{"compound": "clean anatase TiO2(101) surface", "system": "reaction HfCl4 → HfCl3* + Cl* (dissociative adsorption), 1.16 nm² cell", "method": "r²SCAN+rVV10", "product-state bond length of the newly formed Hf–O bond [angstrom]": 1.94, "product-state bond length of the newly formed Cl–Ti bond [angstrom]": 2.23}